Computed values

Calculations on a neutral Cu vacancy (V_{Cu}) (site 2 of 4) in PtPd₂Cu₉ in P4/mmm (48-site supercell, all Δμ = 0 relative to the elemental phases) with SevenNet-0 (machine-learned potential) yield an E_form of 0.95 eV.

Calculations on a neutral Au antisite on the Cu site (Au_{Cu}) in CaAu₁₀Cu₂ in P1̄ (26-site supercell, all Δμ = 0 relative to the elemental phases) with PET-OMat-S (machine-learned potential) yield an E_form of 0.22 eV.

With r²SCAN, we obtain for a neutral Pt vacancy in YRhPt in Imma (36-atom cell, from the pure elements) an E_form of 3.04 eV.

With PET-OMAD-S (machine-learned potential), we obtain for Y substituting for Ir in MoIr3 in P63/mmc (1 in 18) an energy of substitution of 1.81 eV.

Calculations on the alpha-Ga₂O₃(0001) surface (film thickness 9.0 Å) with LDA yield an IP of 7.40 eV.

Calculations on the TiMo₂(110) surface in I4/mmm (film thickness 4.4 Å) with LDA yield a near-Fermi-level density of states (DOS, window half-width ≈ 0.2 eV) of 1.649 states/eV per atom.

With r2SCAN0, we obtain for a neutral Br-on-S antisite in RbTaSBr4 in C2 (28-atom cell) (remark: doubtful) a calculated largest gap near EF of 2.055 eV.

Calculations on a 2D slab of Sn₂SSe₃ in R3̄m (1 layer thick) with r2SCAN+rVV10 yield a CBM depth below vacuum of 5.33 eV.